DFT results

crystal, space group, functional, result, expt.
Sm2O2Se, P-3m1, DFT-r2SCAN, mass density 7.31 g/cm³; energy relative to competing phases -114 meV per atom, -
NpTcB₄, Cmmm, DFT-r2SCAN, mass density 10.11 g/cm³; cohesive energy of the solid 6.52 eV/atom; total density of states (TDOS) at EF 0.27 per eV per atom, -
Zr₂TiN₃, I4/mmm, DFT-PBE, mass density 6.60 g/cm³; energy relative to competing phases 50 meV per atom; cohesive energy of the solid 7.26 eV/atom; total density of states (TDOS) at EF 0.40 per eV per atom, -
suolunite (Ca₂Si₂O₅(OH)₂·H₂O), Fdd2, DFT-r2SCAN, mass density 2.72 g/cm³; energy relative to competing phases -1 meV per atom; cohesive energy of the solid 5.29 eV/atom, "density = 2.69 g/cm³ (suolunite, calculated from X-ray cell)"
RuBe₃, P6₃/mmc, DFT-r2SCAN, mass density 5.75 g/cm³; energy relative to competing phases 71 meV per atom; cohesive energy of the solid 4.75 eV/atom; total density of states (TDOS) at EF 0.27 per eV per atom, -
TiV₃Mn₄As₄, P4̄3m, DFT-PBE, mass density 6.62 g/cm³; energy relative to competing phases 206 meV per atom; cohesive energy of the solid 4.31 eV/atom; total density of states (TDOS) at EF 0.59 per eV per atom, -
Nd2Ti2O7, I4/mmm, DFT-r2SCAN, mass density 5.27 g/cm³, Nd2Ti2O7 (P21/m): density = 5850 kg/m³
K2PdBr6, Fm-3m, DFT-r2SCAN, mass density 4.00 g/cm³; energy relative to competing phases -57 meV per atom; cohesive energy of the solid 2.65 eV/atom, -